Compound, Symmetry, Theory, Shortest O–neighbor distance in the first coordination shell [Å], Maximum distance from O to its first-shell neighbors [Å]
monoclinic YLaO3, #12, r²SCAN, 2.170, 3.035
monoclinic NbTaO5, #11, PBEsol, 1.799, 2.194